First-principles data

Cs3ScAs2O8 (P-3m1)
functional: r2SCAN
electrons per atom (filled shells, Cs 5p): 5.9
band centre from the valence band top (filled shells, Cs 5p): -6.45 eV
electrons per atom (filled shells, Sc 3d): 1.2
band centre from the valence band top (filled shells, Sc 3d): -2.87 eV
electrons per atom (filled shells, As 4s): 0.5
band centre from the valence band top (filled shells, As 4s): -7.96 eV

C10H11NO3S (P-1)
functional: r2SCAN+rVV10
electrons per atom (filled shells, C 2p): 2.9
band centre from the valence band top (filled shells, C 2p): -4.98 eV
electrons per atom (filled shells, H 1s): 0.7
band centre from the valence band top (filled shells, H 1s): -5.43 eV
electrons per atom (filled shells, O 2p): 4.7
band centre from the valence band top (filled shells, O 2p): -3.82 eV

In4GaBi (P4/mmm)
functional: r2SCAN
electrons per atom (filled shells, Ga 4p): 1.7
band centre from the Fermi level (filled shells, Ga 4p): -3.53 eV
electrons per atom (filled shells, Bi 6s): 1.8
band centre from the Fermi level (filled shells, Bi 6s): -10.65 eV
electrons per atom (filled shells, Bi 6p): 3.0
band centre from the Fermi level (filled shells, Bi 6p): -2.77 eV

GaHgLiCl4 (C2/m)
functional: r2SCAN+rVV10
electrons per atom (filled shells, Hg 5d): 10
band centre from the valence band top (filled shells, Hg 5d): -4.17 eV
electrons per atom (filled shells, Ga 4s): 0.8
band centre from the valence band top (filled shells, Ga 4s): -9.61 eV
electrons per atom (filled shells, Ga 4p): 1.5
electrons per atom (filled shells, Cl 3p): 5.5

Sn4PdIr3Mg2 (P-4m2)
functional: r2SCAN
electrons per atom (filled shells, Sn 5p): 2.8
band centre from the Fermi level (filled shells, Sn 5p): -4.04 eV

Sc5MgRu4 (P4/mmm)
functional: r2SCAN
electrons per atom (filled shells, Sc 3d): 1.8
band centre from the Fermi level (filled shells, Sc 3d): -1.78 eV
electrons per atom (filled shells, Ru 4d): 7.6
band centre from the Fermi level (filled shells, Ru 4d): -1.79 eV

C16H28Cl2N4PdS2 (P-1)
functional: r2SCAN+rVV10
electrons per atom (filled shells, C 2p): 3.0
band centre from the valence band top (filled shells, C 2p): -5.27 eV
electrons per atom (filled shells, S 3p): 4.1
band centre from the valence band top (filled shells, S 3p): -2.16 eV
electrons per atom (filled shells, Cl 3p): 5.5
band centre from the valence band top (filled shells, Cl 3p): -1.90 eV

CdHg4As2I4 (P2_1)
functional: r2SCAN+rVV10
electrons per atom (filled shells, Hg 5d): 9.9
band centre from the valence band top (filled shells, Hg 5d): -6.21 eV
electrons per atom (filled shells, Cd 4d): 10
band centre from the valence band top (filled shells, Cd 4d): -7.71 eV
electrons per atom (filled shells, As 4s): 1.8
band centre from the valence band top (filled shells, As 4s): -10.66 eV

Na2USnCl8 (P2/m)
functional: r2SCAN+U
electrons per atom (filled shells, Cl 3p): 5.4
band centre from the valence band top (filled shells, Cl 3p): -2.83 eV

C8H8N2O4 (P-1)
functional: r2SCAN+rVV10
electrons per atom (filled shells, N 2p): 2.8
band centre from the valence band top (filled shells, N 2p): -6.63 eV

TiCaLi2O4 (I-42m)
functional: r2SCAN
electrons per atom (filled shells, Ti 3d): 2.1
band centre from the valence band top (filled shells, Ti 3d): -2.18 eV
electrons per atom (filled shells, O 2p): 5.1
band centre from the valence band top (filled shells, O 2p): -1.50 eV

K2HI (Pnma)
functional: r2SCAN+rVV10
electrons per atom (filled shells, K 3p): 6.0
band centre from the valence band top (filled shells, K 3p): -13.18 eV
electrons per atom (filled shells, H 1s): 1.6
band centre from the valence band top (filled shells, H 1s): -0.23 eV
electrons per atom (filled shells, I 5p): 5.7
band centre from the valence band top (filled shells, I 5p): -1.86 eV